AuSn$_2$Sb (R$\bar{3}$m, no. 166) / PET-OMAD-S (machine-learned potential) / lowest Γ-point phonon frequency excluding acoustic modes (imaginary reported as negative): 70.67 1/cm